Simulation summary

* perovskite compound PbTiO3, (110) film at 0% biaxial strain, space group P1, pseudocubic axes a ≤ b, single domain at 0 K and fixed strain: PBEsol (remark: the same calculation in r2SCAN+rVV10 missed its lab check; the cell is polar, so this may be a frozen ferroelectric's response) ΔD/(ε0 ΔE) normal to the film between E = ±1 MV/cm 92.1, out-of-plane induced polarization at 1 MV/cm (stiffer sense) 7.21 μC/cm², energy-storage density W at 1 MV/cm normal to the film in the stiffer sense 3.50 J/cm³
* wurtzite AlN, manganese on the aluminum site (Mn_Al), charge +1, spin 3/2, about Cs symmetry, nucleus: Al with 4 N at 1.87 to 1.94 Å, 3.05 Å from the atom with the most spin, mean of 2 alike: PBEsol on HSE06 geometries aluminum-27 nuclear quadrupole coupling eQV_zz/h 5.83 MHz, net unpaired spin inside the atomic Voronoi polyhedron 0.007 electrons
* rock-salt PbS, tin on the sulfur site (Sn_S): r2SCAN+rVV10 with HSE06 band edges (remark: a lower state may be missing; a charge may not be stable; this method missed its lab check on levels) ZPL of the conduction-band-to-defect transition (initial charge state -1) 0.43 eV
* ZnF2(110) with one added ZnF2 unit, reaction ZnBr* + F* + SiBr4(g) → ZnBr2* + SiFBr3(g) at the added Zn atom (originally bonded to 5 F), 1.65 nm² cell: r2SCAN+rVV10 (remark: not checked against measurements) reaction energy of the ligand uptake step -0.97 eV
* a-SiO2 with 4.1 surface OH sites per nm², band of the bend of OH bonded to Si (mixed with the rock of CH3 bonded to C; rock of CH2 bonded to C and N; the higher in wavenumber of 2 such; 2 modes per cell) at the reacting site after the step O-H* + SiMe3(NEt2) → O-SiMe2(NEt2)* + CH4, 1.5 nm² cell: r2SCAN+rVV10 (remark: such values missed their lab check in r2SCAN+rVV10; one small patch, and a learned potential made the glass; the product may have lower forms) intensity-weighted band center in the harmonic approximation 1219 1/cm
* zinc-blende InP, ruthenium on the indium site (Ru_In), net spin 0 μB at charge +1 and 1 μB at charge 0: DD-r2SCAN (1+/0) level relative to the valence band maximum 0.87 eV, (1+/0) level's depth below the conduction band minimum 0.61 eV
* short-circuited metal-ferroelectric-metal capacitor of P4mm KNbO3(001) with SrO-terminated SrMoO3(001) as the metal, 17 cation planes thick, ending in NbO2, cubic perovskite SrMoO3 strained to fit the film, started as one domain, polarity named as it started: LDA on r2SCAN+rVV10 geometries (remark: the same calculation in HSE06 missed its lab check; the film split into two opposed domains, so its polarization and field are only means; sensitive to the k-mesh; carriers spilled into the film in r2SCAN+rVV10, so barriers and fields reflect a pinned band edge, not the interface; rough, as the potential in the film isn't linear) n-type Schottky barrier with polarisation pointing away from the interface -0.41 eV, φBn at the interface where P points from the film into the electrode -0.42 eV, p-type Schottky barrier with polarisation pointing away from the interface 1.91 eV, Φp (P pointing toward the interface) 1.92 eV
* Al–N bond cleavage in AlF2(H2O)-NHAl(OH)2(H2O) (a cluster model of AlN) by OH⁻ in aqueous solution, 3 further explicit waters, etchant at 1 mol/L, hydrolysis: PBE0-D3(BJ)/SMD//B3LYP-D4 (remark: this method missed its lab check; the change with temperature is unreliable; the metal has fewer neighbors than in many solids, so may react far more easily than its film; the metal may hold too few waters; ωB97M-V's barriers on metals are below measured ones; forms with a further bridge, which can be much lower, were left out) base-10 logarithm of the per-bond Eyring rate in s⁻¹ at 80 °C and an etchant concentration of 1 mol L⁻¹ 7.4
* surface reaction SiHCl3_ad → SiCl3_ad + H_ad on Si-terminated MoSi2(112) (tetragonal phase) in the presence of 14.5 coadsorbed F per nm², 1.24 nm² cell: RPBE//rev-vdW-DF2 (remark: the surface itself rearranges; the layer has a lower arrangement that the search missed; the layer rearranges into a higher form than its reference, and a lower one may exist; may include a further rebuilding of the surface; the reactant is unbound in this method, so this means little) ETS − EIS, with the adsorbed reactant as initial state 2.26 eV
* NH2/NH-terminated β-Si3N4(0001) (6.0 NH2 nm⁻², 6.0 NH nm⁻²), band of the antisymmetric N-H stretch of weakly hydrogen-bonded NH2 bonded to Hf and Si (one mode per cell) at the reacting site before the step N-HfCl3* + N2H4 → N-HfCl2(NHNH2)* + HCl (earlier: HfCl4 binds at N-H and loses Cl as HCl), 1.5 nm² cell: r2SCAN+rVV10 (remark: such values missed their lab check in r2SCAN+rVV10; rough for a hydrogen-bonded group) ν_anh (Morse estimate) 3397 1/cm
* RuO(C6H6)* dissociation into RuO* and C6H6* on Ru(0001): harmonic transition-state theory on r2SCAN+rVV10//rev-vdW-DF2 (remark: the same calculation in rev-vdW-DF2 missed its lab check on barriers; an adsorbate's ring lies on the surface, and has nearly left its metal) base-10 logarithm of the forward reaction rate constant in s⁻¹ at 200 °C 9.9, base-10 logarithm of the forward reaction rate constant in s⁻¹ at 300 °C 10.4, base-10 logarithm of the forward reaction rate constant in s⁻¹ at 400 °C 10.8
* Si2CN4 [Aea2], K on Si's site: DD-RSH-CAM (3+/1+) level relative to the valence band maximum 1.91 eV, (3+/1+) level's depth below the conduction band minimum 5.55 eV, (1-/2-) level relative to the valence band maximum 3.02 eV, (1-/2-) level's depth below the conduction band minimum 4.43 eV, (2-/3-) level relative to the valence band maximum 3.81 eV, (2-/3-) level's depth below the conduction band minimum 3.65 eV
* amorphous indium gallium zinc oxide with an atomic ratio of In:Ga:Zn = 2:3:1, O atom (bonded to 2 In and 1 Ga at 1.81 to 2.10 Å), defect-free, quenched sample 3: HSE06 on r2SCAN geometries (remark: such values missed their lab check; a learned potential made the glass) ¹⁷O NMR quadrupolar coupling parameter C_Q 5.86 MHz
* a-InZnO (In:Zn = 1:3), In atom (bonded to 5 O; to 6 O without the defect; 2.65 Å from the defect) at an O vacancy (charge +2; the missing O was bonded to 1 In and 3 Zn; nearest metals Zn at 2.2 Å, Zn at 2.4 Å, Zn at 2.4 Å, In at 2.6 Å and Zn at 3.1 Å): r²SCAN (remark: such values missed their lab check, which had only other elements; a learned potential made the glass) indium-115 quadrupolar coupling C_Q 140 MHz, asymmetry parameter of the nuclear quadrupole interaction 0.09
* hydroxylated α-Al2O3 (0001) with terminal and bridging OH densities of 5.1 and 5.1 nm⁻² respectively, reaction O-H* + ZrCl4 → O-ZrCl3* + HCl (first ligand exchange), 1.37 nm² cell: transition-state theory on r2SCAN+rVV10 (remark: this method missed its lab check on barriers; other bonds change too; the products lie above the transition state) log10 of the rate constant (s⁻¹) for reaction from the adsorbed state at 100 °C -2.6, log10 of the rate constant (s⁻¹) for reaction from the adsorbed state at 200 °C 0.4, log10 of the rate constant (s⁻¹) for reaction from the adsorbed state at 300 °C 2.4, log10 of the rate constant (s⁻¹) for reaction from the adsorbed state at 400 °C 3.8
* elementary step Si2Cl6* → SiCl2SiCl3* + Cl* on CoSi2(111) (Si termination) with CO pre-adsorbed at 3.6 per nm², 1.12 nm² cell: rev-vdW-DF2 (remark: this method missed its lab check on clean surfaces' barriers) ETS − EIS, with the adsorbed reactant as initial state 1.26 eV, apparent activation energy relative to the gas-phase reactant 0.65 eV, ΔEa,app (covered − clean), with gas-phase reference states 0.30 eV
* reaction HfCpNCl2* → HfCpNCl* + Cl* on Hf/N-terminated HfN(100): rev-vdW-DF2 (remark: this method missed its lab check) ETS − EIS, with the adsorbed reactant as initial state 0.08 eV
* MgO [Fm-3m], Cr on Mg's site, charge 0, spin 2, about D4h symmetry, nucleus: O with 5 Mg at 2.05 to 2.11 Å and 1 Cr at 2.17 Å, 2.17 Å from the atom with the most spin, mean of 4 alike: r2SCAN on HSE06 geometries ¹⁷O quadrupole coupling constant -0.32 MHz, net unpaired spin inside the atomic Voronoi polyhedron 0.060 electrons
* GaEt3 adsorbed on bare Cu2O(111), coverage 0.81 per nm², intact: r2SCAN+rVV10 (remark: partly dissociated, with a bond stretched by over 18%; at best metastable, as a reacted form is lower in r2SCAN+rVV10) net QTAIM charge of the adsorbate 0.17 e, vacuum-level change caused by the adsorbate -0.40 eV
* cleavage of the Si–H bond in the silicon cluster model SiH(SiH3)2–H by HF in aqueous solution, 2 further explicit waters, etchant at 1 mol/L, associative path: LC-ωPBE-D3(BJ)/SMD//B3LYP-D4 (remark: this method missed its lab check) Gibbs free energy of activation ΔG‡ at 25 °C for the greatest climb from the reactants or any previously reached minimum 123.2 kJ mol⁻¹, base-10 logarithm of the per-bond Eyring rate in s⁻¹ at 25 °C and an etchant concentration of 1 mol L⁻¹ -8.8
* Ru2Al3 [I4/mmm], free-standing 1.31 nm thick (110) film, 6 atomic layers, 300 K, current along [1-10]: PBEsol + non-self-consistent spin-orbit coupling on rescaled r2SCAN geometries (remark: not checked against measurements) width-normalized ballistic conductance 8.31 G₀/nm, Sharvin conductance per unit area 0.494 ×10¹⁵ S/m², per-area ballistic conductance ratio (G/A)/(G/A)_bulk 0.967, σ/σ_bulk (same constant τ) 0.555
* HfZrO4 [P2_1], cadmium on the hafnium site (Cd_Hf), an ordered alloy: DD-RSH-CAM (remark: this charge state isn't settled) shortest Cd–O bond length, q = +2 2.16 Å, off-center displacement of Cd (charge state +2) 0.14 Å
* atomic Cl adsorbed on Al/Ir-terminated IrAl(110) precovered with 6.8 Al(CH3) per nm², 1.02 nm² cell: r2SCAN+rVV10//rev-vdW-DF2 (remark: the same calculation in rev-vdW-DF2 missed its lab check on clean surfaces; the layer rearranges into a higher form than its reference, and a lower one may exist; an adsorbed state may be short-lived) energy of adsorption (negative = exothermic) -1.76 eV, E_ads − E_ads(clean surface), positive if weaker 1.62 eV
* MgSiO3 glass, one Kr atom: rev-vdW-DF2 on r2SCAN+rVV10 geometries (remark: not checked against measurements; a learned potential made the glass; in some cells counted from a lower form of the glass) solution energy E_sol at the lowest-energy site (gas-phase reference, negative = bound, median over 5 simulation cells) 0.84 eV
* aminated monoclinic HfO2(001) slab with 3.8 NH2 and 3.8 OH per nm², both in bridge sites, O atom (in C6O6W; bonded to C; 4.7 Å above the adsorbate-free surface's top heavy atom) of reacted W(CO)6 (turned into C6H2NO6W (with NH2 from the slab, on Hf)), coverage 0.95 per nm²: r2SCAN ΔSCF on r2SCAN+rVV10 geometries (remark: its lab check passed, but had no case like this; the surface is metastable, as it has a lower form; other products may be lower) O 1s core ionization energy (relative to the vacuum level of the surface with no adsorbate, calibrated using one experimental peak) 537.21 eV, O 1s core-level shift with respect to the substrate line 2.50 eV, initial-state part of BE(O 1s) − BE(substrate O 1s) 1.94 eV, final-state term of ΔEB(O 1s) relative to the substrate peak 0.56 eV
* ScF3(100) at its fivefold site, ligand transfer F* + Al(C2H5)3 → C2H5* + AlF(C2H5)2, which hands C2H5 to a top Sc atom (originally bonded to 5 F), 1.62 nm² cell: r2SCAN+rVV10 (remark: not checked against measurements) E_ads of the reactant prior to reaction (more negative = stronger binding) -2.19 eV, energy of reaction from the isolated reactants to the adsorbed products, without desorption -1.12 eV, ΔE (separated reactants → separated products, most stable surface structure found) 0.70 eV
* amorphous H12Si108 (a-Si:H, 10 at.% H), reaction Si-H + H2S → Si-SH + H2 of one molecule with one Si-H bond, at one 1.5 Å bond picked as typical, with the attacked Si bonded to 1 H and 3 Si, and the leaving H to 1 Si, before the molecule comes: r2SCAN+rVV10 (remark: a learned potential made the glass) QTAIM charge of the attacked Si center 0.65 e, net atomic charge of the leaving H from Bader analysis -0.62 e
* Rh [Fm-3m], Ti_Rh-O_i pair, 108-site supercell, 1.87 Å apart, sharing no host neighbours, O beside 3 Rh: r²SCAN (remark: not checked against measurements; the interaction reaches far, so further shells and periodic images may matter) binding energy Eb (positive values indicate an attractive interaction) 0.828 eV
* Al(N(CH3)2)2(dmap) adsorbed on Al-terminated Ni2Al3(10-11), dmap: 1-dimethylamino-2-propoxide: rev-vdW-DF2 r_max(C–N), adsorbate-internal bonds 1.50 Å, r_max(Al–N), adsorbate-internal bonds 2.00 Å
* amorphous indium gallium zinc oxide with an atomic ratio of In:Ga:Zn = 1:2:1, O atom (bonded to 3 Ga and 1 Zn; to 3 Ga without the defect; 2.39 Å from the defect) at an O vacancy (charge +2; the missing O was bonded to 2 Ga and 2 Zn; nearest metals Ga at 2.1 Å, Zn at 2.2 Å, Zn at 2.5 Å, Ga at 2.6 Å and Ga at 3.4 Å): HSE06 on r2SCAN geometries (remark: such values missed their lab check; a learned potential made the glass) ¹⁷O NMR quadrupolar coupling parameter C_Q -4.32 MHz
* GaN(10-10) with one NH2 adsorbed at each top-layer Ga site and one H at each top-layer N site, surface Ga atom (bonded to 3 N, and to O of the adsorbate; 1.8 Å below the adsorbate-free surface's top heavy atom) beside reacted atomic O (turned into H2NO (with NH2 from the slab, on Ga)), coverage 1.01 per nm²: PBEsol ΔSCF on r2SCAN+rVV10 geometries (remark: its lab check passed, but had no case like this; other products may be lower) Ga 2p3/2 core-level shift with respect to the substrate line 0.19 eV
* rhombohedral LaAlO3 [R-3c], magnesium on the aluminum site next to an oxygen-site vacancy (Mg_Al–V_O), in its lowest form at each charge: r²SCAN (remark: rough, as the host's stress is far from linear; not checked against measurements) relaxation volume of the defect with charge 0 4.5 Å^3